DFT results

Compound, System, Functional, Remark, ΔG(separated reactants → reactant complex) at 25 °C [kJ/mol], ΔG(separated reactants → TS1) for Si-O formation with 2 H transfers at 25 °C [kJ/mol], "ΔGIM relative to the sum of the isolated reactants (adduct intermediate, T = 25 °C) [kJ/mol]", ΔG‡ of TS2 measured from the separated reactants at 25 °C (Ge–O formation with Si–Ge and O–O scission and H transfer) [kJ/mol], Gibbs free energy change from the separated reactants to the product complex at 25 °C [kJ/mol]
oxidation of the Si–Ge bond in Si(GeH3)3-GeH3 (a cluster model of SiGe) by aqueous H2O2 in the presence of F⁻, "3 further explicit waters, etchant at 1 mol/L, its parts already together, multistep oxidation", LC-ωPBE-D3(BJ)/SMD//B3LYP-D4, this method missed its lab check, 21.1, 95.1, 92.0, 147.9, -381.9